Calculated properties

Formula	Space group	System	Functional	Remark	Result
amorphous multicomponent oxide with In, Ga and Zn cations in a mole ratio of 3:2:1	-	O atom (bonded to 3 In and 1 Ga; 3.02 Å from the defect) at an O vacancy with one H 2.0 Å away (charge -1; as H on metal; the missing O was bonded to 3 In and 1 Ga; the metals nearest to the vacant site are Ga at 1.8 Å, In at 1.8 Å, In at 2.2 Å, In at 2.4 Å and Ga at 3.8 Å)	DFT (r2SCAN)	not checked against measurements; a learned potential made the glass; it may ionize in a larger cell; metals trap two of the electrons, and in HSE06 such forms are almost never as stable as charge +1; without the cell's charged background, about 0.2 eV higher per unit of positive charge; with the core hole its sign may differ	O 1s binding energy shift without final-state effects, relative to the O average in the defect-free film -0.41 eV; defect-induced initial-state shift in the O 1s binding energy of the same atom -0.17 eV
polar orthorhombic (Pca21) HfO2 with Ca on 3.12% of the cation sites and W on 3.12% of the cation sites	-	stress-free, one quasi-random Hf30CaWO64 cell, single domain, axis 1 the long one and 3 along the polarization as counted from fluorite	DFT (LDA)	not checked against measurements	elastic constant C44 93 GPa; elastic constant C55 97 GPa; elastic constant C66 138 GPa
β-Si3N4(0001) with 6.0 NH2 and 6.0 NH per nm²	-	reaction N-H* + Mg(EtCp)2 → N-Mg(EtCp)* + EtCpH (first ligand exchange), 1.50 nm² cell	r²SCAN+rVV10	-	top of the slab's occupied states referenced to vacuum before the step -4.24 eV; lowest unoccupied energy level of the starting slab with respect to vacuum -0.54 eV; transition-state shift in the cell's outward dipole with respect to the surface before the reaction step -0.14 e Å; Hirshfeld charge Q_Hirsh (reacting N, TS) -0.36 e
the reaction Hf(CH2)(CH3)* → Hf(CH3)* + CH2* on Si-terminated HfSi(210) (axes b < c < a)	-	-	harmonic transition-state theory on r²SCAN+rVV10//rev-vdW-DF2	the same calculation in rev-vdW-DF2 missed its lab check on barriers	log10 of the rate constant of the forward reaction in s⁻¹ at 200 °C -2.1; log10 of the rate constant of the forward reaction in s⁻¹ at 300 °C 0.5; log10 of the rate constant of the forward reaction in s⁻¹ at 400 °C 2.3; lg(k_rev/s⁻¹) at 300 °C, site-normalised, unit coverages 5.4
o-hafnium(IV) oxide	Pca21, orthorhombic	Sr-for-Hf substitution, net spin 1 μB at charge -1 and 0 μB at charge -2	DFT (r2SCAN)	one charge is never the lowest (negative U); such barriers missed their lab check, and real ones can be far lower	height of the crossing point above the initial-state minimum in the configuration coordinate diagram, electron capture at q = -1 1.35 eV
aqueous-phase Si–N bond cleavage by H2O in the silicon nitride model cluster SiF3-N(SiH3)2	-	4 further explicit waters, in pure water, an alternative to the lowest path found, associative path	PBE0-D3(BJ)/SMD//B3LYP-D4	this method missed its lab check; ωB97M-V's Si-N barriers are far below those from measured etch rates	Gibbs free energy barrier at 25 °C (largest rise from the reactants or any preceding minimum) 39.8 kJ mol⁻¹
Rh(hfac)(CO)2 adsorbed on Rh(111) precovered with 0.6 hfac per nm²	-	1.57 nm² cell, hfac: hexafluoroacetylacetonate	rev-vdW-DF2	this method missed its lab check on clean surfaces	adsorption energy E_ads (negative = bound) -3.24 eV; adsorption energy difference from the bare surface (positive if weaker) 0.14 eV
Al7BN8	Cm, monoclinic	Ba-for-B substitution, an ordered alloy	hybrid DFT (HSE06)	not converged with the cell's size; not checked against measurements	emission linewidth at 300 K for electron capture by the 0 charge state 0.64 eV